First-principles data

fluorine incorporated in place of oxygen in an amorphous oxide of In, Ga and Zn in the atomic ratio 5:1:6, O site, original bond lengths Zn–O 1.99 Å, In–O 2.05 Å, Zn–O 2.12 Å, In–O 2.31 Å
functional: DD-PBE0
remark: a learned potential made the glass; not checked against measurements; one site in one model
Fermi level, counted upwards from the conduction band minimum, at which the ion takes two electrons and parts into a neutral O vacancy and a distant ion (charge +1): 0.39 eV

substitutional Cl on the O site in amorphous In-Ga-O (In:Ga = 1:2), O site, original bond lengths 1.82 Å (Ga), 2.10 Å (In), 2.21 Å (In)
functional: HISS
remark: a learned potential made the glass; not checked against measurements; one site in one model
Fermi level, counted upwards from the conduction band minimum, at which the ion takes two electrons and parts into a neutral O vacancy and a distant ion (charge +1): 0.47 eV

Cl on O's site in amorphous InGaZnO4 of low density (5.53 g/cm³), mean over sites
functional: hybrid DFT (HSE06)
remark: a learned potential made the glass; not checked against measurements; the sites that gave a value needn't be typical; some of the neutral vacancies are shallow in r2SCAN, and may ionise in a larger cell
Fermi level, counted upwards from the conduction band minimum, at which the ion takes two electrons and parts into a neutral O vacancy and a distant ion (charge +1): 0.28 eV

fluorine incorporated in place of oxygen in an amorphous oxide of In, Ga and Zn in the atomic ratio 3:2:1, site: O, original bonds: O–Ga 1.85 Å, O–Ga 1.88 Å, O–In 2.20 Å
functional: DD-PBE0
remark: a learned potential made the glass; not checked against measurements; one site in one model
Fermi level, counted upwards from the conduction band minimum, at which the ion takes two electrons and parts into a neutral O vacancy and a distant ion (charge +1): 0.30 eV

F on O's site in amorphous In-Ga-Zn oxide (In:Ga:Zn = 1:3:6), at an O site originally bonded to Ga at 1.82 Å, Ga at 1.83 Å, Zn at 1.98 Å
functional: hybrid DFT (HSE06)
remark: a learned potential made the glass; not checked against measurements; one site in one model
Fermi level, counted upwards from the conduction band minimum, at which the ion takes two electrons and parts into a neutral O vacancy and a distant ion (charge +1): -0.03 eV

substitutional F on the O site in amorphous In-Zn-O (In:Zn = 1:1), site: O, original first shell: 3 Zn at 1.97/1.98/2.02 Å + 1 In at 2.21 Å
functional: hybrid DFT (HSE06)
remark: a learned potential made the glass; not checked against measurements; one site in one model
Fermi level, counted upwards from the conduction band minimum, at which the ion takes two electrons and parts into a neutral O vacancy and a distant ion (charge +1): 1.26 eV

fluorine incorporated in place of oxygen in an amorphous oxide of In, Ga and Zn in the atomic ratio 1:1:2, first shell of the O site before the defect is introduced: Zn at 1.97 Å, In at 2.12, 2.17 and 2.30 Å
functional: DFT (r2SCAN)
remark: a learned potential made the glass; not checked against measurements; one site in one model
Fermi level, counted upwards from the conduction band minimum, at which the ion takes two electrons and parts into a neutral O vacancy and a distant ion (charge +1): 0.44 eV

F on O's site in amorphous Ga-Zn oxide (Ga:Zn = 1:2), at an O site originally bonded to Ga at 1.86 Å, Ga at 1.87 Å, Zn at 2.00 Å
functional: HISS
remark: a learned potential made the glass; not checked against measurements; one site in one model
Fermi level, counted upwards from the conduction band minimum, at which the ion takes two electrons and parts into a neutral O vacancy and a distant ion (charge +1): -0.17 eV